DFT results

Calculations on PbHgTe2 (P3m1) with r2SCAN+D3(BJ) yield a mean distance to the nearest neighbour of 2.893 Å, a lattice constant a of 4.582 Å, a lattice constant c of 16.86 Å and a mean distance from the Te site to its 3 nearest neighbours of 2.893 Å.
With DFT-PBEsol, we obtain for Na3CuO3 (P42/mnm) (+1.5% biaxial strain in the (110) plane, other dimensions held) a mean distance to the nearest neighbour of 2.021 Å, a shortest distance from Cu to its first shell of neighbours of 1.828 Å and a longest distance from Cu to its first shell of neighbours of 1.882 Å.
With DFT-PBE, we obtain for CsBi (P21/c) (+6.75% shear strain between [001] and [010]) a mean distance to the nearest neighbour of 3.485 Å, a shortest distance from Bi to its first shell of neighbours of 3.066 Å and a longest distance from Bi to its first shell of neighbours of 3.114 Å.
With DFT-r2SCAN, we obtain for RhSb<sub>3</sub> (rhodium triantimonide) (Im-3, cubic) (on the lattice of CoSb3) a mean distance to the nearest neighbour of 2.555 Å and a mean distance from the Rh site to its 6 nearest neighbours of 2.555 Å.
Calculations on SnAl<sub>4</sub>O<sub>8</sub> (C2/m, monoclinic) (+1.5% biaxial strain in the (001) plane, other dimensions held) with DFT-PBEsol yield a mean distance to the nearest neighbour of 1.841 Å, a shortest distance from Al to its first shell of neighbours of 1.781 Å and a longest distance from Al to its first shell of neighbours of 2.053 Å.
Calculations on a 2D form of ordered Bi<sub>2</sub>Se<sub>0.5</sub>Te<sub>2.5</sub> (+3.6% uniaxial strain in its plane, at right angles to a shortest lattice vector, other dimensions held) with DFT-PBEsol yield a mean distance to the nearest neighbour of 3.068 Å, a height between the outermost atoms of 7.347 Å, a shortest distance from Te to its first shell of neighbours of 3.043 Å and a longest distance from Te to its first shell of neighbours of 3.208 Å.
Calculations on Sb<sub>2</sub>STe<sub>2</sub> (R3m, rhombohedral) (+2.25% biaxial strain in the (0001) plane, other dimensions held) with PBE+D3(BJ) yield a mean distance to the nearest neighbour of 2.928 Å, a shortest distance from Sb to its first shell of neighbours of 2.757 Å and a longest distance from Sb to its first shell of neighbours of 3.211 Å.
With DFT-PBE, we obtain for Na3As-type trilithium phosphide (+1% biaxial strain in the (11-20) plane, other dimensions held) a mean distance to the nearest neighbour of 2.502 Å, a shortest distance from Li to its first shell of neighbours of 2.460 Å and a longest distance from Li to its first shell of neighbours of 2.794 Å.
Calculations on AlInPSb (R3m, rhombohedral) (+2% biaxial strain in the (0001) plane, other dimensions held) with DFT (LDA) yield a mean distance to the nearest neighbour of 2.571 Å, a shortest distance from Al to its first shell of neighbours of 2.541 Å and a longest distance from Al to its first shell of neighbours of 2.657 Å.
Calculations on RuSr<sub>2</sub>GeO<sub>6</sub> (I4/m, tetragonal) (on the lattice of Sr2RuSnO6) with DFT-PBEsol yield a mean distance to the nearest neighbour of 2.089 Å and a mean distance from the Ge site to its 6 nearest neighbours of 1.979 Å.
With DFT-PBE, we obtain for a 2D form of Y<sub>2</sub>Se<sub>3</sub> (diyttrium triselenide) (on the lattice of Bi2Se3) a mean distance to the nearest neighbour of 2.822 Å, a height between the outermost atoms of 6.418 Å and a mean distance from the Y site to its 6 nearest neighbours of 2.909 Å.
Calculations on TiZrSr<sub>2</sub>O<sub>6</sub> (Fm-3m, cubic) (on the lattice of Ba2ZrTiO6) with DFT-PBE yield a mean distance to the nearest neighbour of 2.197 Å and a mean distance from the Sr site to its 12 nearest neighbours of 2.914 Å.
Calculations on WPI (P-6m2, hexagonal) (on the lattice of WPBr) with PBE+D3(BJ) yield a mean distance to the nearest neighbour of 2.593 Å and a mean distance from the I site to its 3 nearest neighbours of 2.766 Å.
Calculations on YbNaS<sub>2</sub> (R-3m, rhombohedral) (on the lattice of NaYbSe2) with DFT-PBE yield a mean distance to the nearest neighbour of 2.858 Å and a mean distance from the S site to its 6 nearest neighbours of 2.942 Å.
Calculations on SnSi<sub>2</sub>O<sub>6</sub> (C2, monoclinic) (on the lattice of Si2GeO6) with DFT-r2SCAN yield a mean distance to the nearest neighbour of 1.649 Å and a mean distance from the Sn site to its 4 nearest neighbours of 1.928 Å.
With DFT-PBE, we obtain for a 2D form of GaS (gallium monosulfide) (+1.2% biaxial strain in its plane) a mean distance to the nearest neighbour of 2.384 Å, a height between the outermost atoms of 4.629 Å, a shortest distance from S to its first shell of neighbours of 2.384 Å and a longest distance from S to its first shell of neighbours of 2.384 Å.
Calculations on SnCdO2 (P4mm) (on the lattice of SnGeO2) with r2SCAN+rVV10 yield a mean distance to the nearest neighbour of 2.124 Å and a mean distance from the Cd site to its 4 nearest neighbours of 2.217 Å.
With DFT-PBE, we obtain for a 2D form of GeCrTe<sub>3</sub> (+2.4% biaxial strain in its plane) a mean distance to the nearest neighbour of 2.637 Å, a height between the outermost atoms of 3.364 Å, a shortest distance from Ge to its first shell of neighbours of 2.415 Å and a longest distance from Ge to its first shell of neighbours of 2.657 Å.
Calculations on NbTaLi<sub>2</sub>O<sub>6</sub> (R3, rhombohedral) (+4.5% uniaxial strain along [1-100], other dimensions held) with DFT-PBEsol yield a mean distance to the nearest neighbour of 1.939 Å, a shortest distance from Li to its first shell of neighbours of 2.073 Å and a longest distance from Li to its first shell of neighbours of 2.359 Å.
Calculations on InNbO4 (Cmmm) (on the lattice of BiNbO4) with DFT-PBEsol yield a mean distance to the nearest neighbour of 2.075 Å and a mean distance from the In site to its 6 nearest neighbours of 2.273 Å.
With DFT-PBEsol, we obtain for Hg6S5Se (P3m1) (on the lattice of Cd6S5Se) a mean distance to the nearest neighbour of 2.534 Å and a mean distance from the Hg site to its 4 nearest neighbours of 2.545 Å.
Calculations on InKS<sub>2</sub> (R-3m, rhombohedral) (+1.5% biaxial strain in the (0001) plane, other dimensions held) with DFT-PBEsol yield a mean distance to the nearest neighbour of 2.797 Å, a shortest distance from S to its first shell of neighbours of 2.673 Å and a longest distance from S to its first shell of neighbours of 2.673 Å.
Calculations on TaVO<sub>4</sub> (P-4m2, tetragonal) (on the lattice of ScTaO4) with DFT-PBE yield a mean distance to the nearest neighbour of 2.003 Å and a mean distance from the V site to its 4 nearest neighbours of 2.029 Å.
With DFT-PBEsol, we obtain for TiHfSr<sub>2</sub>O<sub>6</sub> (P4/mmm, tetragonal) (+3% uniaxial strain along [100], other dimensions held) a mean distance to the nearest neighbour of 2.153 Å, a shortest distance from Hf to its first shell of neighbours of 2.009 Å and a longest distance from Hf to its first shell of neighbours of 2.076 Å.
With DFT-PBEsol, we obtain for SnC<sub>2</sub>O<sub>6</sub> (C2, monoclinic) (+2.25% shear strain between [001] and [010]) a mean distance to the nearest neighbour of 1.446 Å, a shortest distance from O to its first shell of neighbours of 1.361 Å and a longest distance from O to its first shell of neighbours of 1.436 Å.
With DFT-PBEsol, we obtain for a 2D form of AgC<sub>12</sub> a mean distance to the nearest neighbour of 1.563 Å, a height between the outermost atoms of 5.978 Å, a lattice constant a of 4.256 Å and a mean distance from the Ag site to its 30 nearest neighbours of 3.823 Å.
Calculations on Nb<sub>3</sub>Ti (P2/m, monoclinic) (on the lattice of HfNb3) with DFT-PBEsol yield a mean distance to the nearest neighbour of 2.841 Å and a mean distance from the Ti site to its 14 nearest neighbours of 3.065 Å.
Calculations on a 2D form of ZrSSe with DFT-PBEsol yield a mean distance to the nearest neighbour of 2.590 Å, a height between the outermost atoms of 3.027 Å, a lattice constant a of 3.686 Å and a mean distance from the Zr site to its 6 nearest neighbours of 2.613 Å.
Calculations on SnO2 (P42/nmc) (on the lattice of ZrO2) with DFT-PBEsol yield a mean distance to the nearest neighbour of 2.050 Å and a mean distance from the Sn site to its 4 nearest neighbours of 2.050 Å.
Calculations on TaWB4 (P-6m2) (on the lattice of ZrWB4) with DFT-PBE yield a mean distance to the nearest neighbour of 1.979 Å and a mean distance from the Ta site to its 10 nearest neighbours of 2.483 Å.
Calculations on SnSTe (R3m, rhombohedral) (on the lattice of ReSTe) with r2SCAN+D3(BJ) yield a mean distance to the nearest neighbour of 2.717 Å and a mean distance from the Sn site to its 3 nearest neighbours of 2.514 Å.
Calculations on BiMgSbSe<sub>4</sub> (C2/m, monoclinic) (+2% uniaxial strain along [100], other dimensions held) with DFT-PBE yield a mean distance to the nearest neighbour of 2.703 Å, a shortest distance from Se to its first shell of neighbours of 2.632 Å and a longest distance from Se to its first shell of neighbours of 3.199 Å.